Simulation summary

Formula, Symmetry, Method, Remark, Energy of mixing from Ag2ZnSiS2Te2 and Ag2ZnSiS2Se2 in the C2 structure [meV/atom]
Ag2ZnSiS2TeSe, P1, LDA, doubtful: it includes the strain energy of another functional's geometry, 3.195